Simulation summary

BaCdTiSe4 in P4/nbm was studied in SevenNet-0 (machine-learned potential), where its bulk modulus equals 19 GPa.
Within hybrid DFT (HSE06), rhombohedral Ba<sub>2</sub>SiZn in #160 (fixed Ba<sub>2</sub>AuSi cell) is found to have a density of states within about 0.2 eV of the Fermi level of 0.599 states/eV per atom and a mean Fermi velocity of 2.691 10⁵ m/s.
Within DFT (r2SCAN), Sc2Te in P63mc (remark: without LO-TO splitting) is found to have a highest zone-center phonon frequency of 242 cm-1.
trigonal F<sub>2</sub>O<sub>6</sub>P<sub>2</sub>Te in #147 was studied in HSE06+D3, where its volume equals 14.6 Å³/atom.
Within r2SCAN+SOC, Sn5GeSi3C3 in Cm (-1% biaxial strain in the (010) plane) is found to have a calculated band gap of 0.00 eV.
Within hybrid DFT (HSE06), HfZrZnIn in I4/mmm (at 15 GPa) is found to have a lowest optical phonon at the zone centre (negative if imaginary) of 92.10 cm⁻¹.
orthorhombic AgPdRhTi in #47 was studied in DFT (r2SCAN), where its density of states within about 0.2 eV of the Fermi level equals 0.324 states/eV per atom and its mean Fermi velocity equals 3.002 10⁵ m/s.
Within PET-OMat-S (machine-learned potential), tetragonal GeMgN<sub>4</sub>Y<sub>2</sub> in #121 is found to have a bulk modulus of 112 GPa.
Within hybrid DFT (HSE06), monoclinic InS<sub>3</sub>Sc<sub>6</sub>Tl<sub>2</sub> in #12 is found to have a volume of 20.8 Å³/atom.
Within DFT-LDA, trigonal Br<sub>6</sub>HgLaTl in #149 (P = 1 GPa) (remark: without LO-TO splitting) is found to have a highest zone-center phonon frequency of 173 cm-1.
rhombohedral Ga<sub>4</sub>SSe<sub>3</sub>Te<sub>2</sub> in #160 was studied in r2SCAN+D3(BJ) (remark: without LO-TO splitting), where its highest zone-center phonon frequency equals 290 cm-1.
Within rev-vdW-DF2, BaCa2Mg in Fm-3m (remark: doubtful) is found to have a mean Fermi velocity of 3.619 10⁵ m/s.